Computed values

| Compound | System | Method | Remark | Stable charge state q for EF anywhere in the ZnO band gap [e] |
|---|---|---|---|---|
| O vacancy near the a-Al₂O₃/ZnO(11-20) interface | 5.3 Å deep in the a-Al₂O₃ layer measured from interface 2, bonded to 3 Al | TASK | one site in one model; shallow levels aren't counted; a nearby site is lower; a lower state of another sort isn't counted; a lower structure may be missing | 2 |